DFT results

Ga5AlN6 in R3, +1% axial strain in the [0001] direction by LDA => hole mass (harmonic mean over directions) 0.519 m_e
copper(I) arsenide (Cu3As) in Pm-3m by PET-OMAD-S (machine-learned potential) => longitudinal speed of sound in a polycrystal 4.419 km/s, transverse speed of sound in a polycrystal 1.979 km/s, elastic Debye temperature 285.4 K
InGa5N6 in P31m, under biaxial strain of -2% in the (10-10) plane by PBEsol => lattice constant c 5.159 Å, density 6.491 g/cm³, mean distance to the nearest neighbour 1.939 Å, shortest distance from Ga to its first shell of neighbours 1.908 Å, longest distance from Ga to its first shell of neighbours 1.967 Å, strain normal to the (10-10) plane 1.520 %
hcp scandium in P63/mmc by PBEsol => density of states within about 0.2 eV of the Fermi level 1.910 states/eV per atom, mean Fermi velocity 2.480 10⁵ m/s
B2 PtMn in Pm-3m by PBEsol (remark: not the ground state) => elastic constant C11 131.5 GPa, elastic constant C12 212.8 GPa, elastic constant C44 111.2 GPa, largest spin moment on one atom 3.811 μB [measured: PtMn (ordered): ordered moment 4.3 μB (for Mn, neutron diffraction)]
IrCo3Si4 in R3, -1% uniaxial strain along [0001] by GFN1-xTB (tight binding) => energy relative to the unstrained cell 0.593 meV/atom, uniaxial stress, positive in tension -1.553 GPa
ZrSn2PtTe8 in C2/m by r²SCAN => density of states within about 0.4 eV of the Fermi level 0.416 states/eV per atom
iridium(IV) selenide (IrSe2) in P-3m1, under biaxial strain of +1.2% in the (0001) plane by SCAN => density of states at the Fermi level 0.604 states/eV per atom, mean Fermi velocity 4.392 10⁵ m/s